## monoclinic InLaLi2Te4 in #10
DFT-PBEsol results
cell volume per atom: 28.3 A^3/atom